crystal; case; functional; remark; initial-state Zn 1s core-level binding energy shift relative to the Zn average in the defect-free film [eV]; initial-state Zn 1s core-level binding energy shift relative to the same atom in the defect-free structure [eV]
a-InGaZnO4; "Zn atom (bonded to 4 O; 3.71 Å from the defect) at an O vacancy (charge +2; the missing O was bonded to 1 Ga and 2 Zn; nearest metals Zn at 1.9 Å, Ga at 2.1 Å, Zn at 2.6 Å, Zn at 2.8 Å and Zn at 3.3 Å)"; DFT-r2SCAN; "not checked against measurements; a learned potential made the glass; without the cell's charged background, about 0.2 eV higher per unit of positive charge; with the core hole its sign may differ"; 0.40; 0.14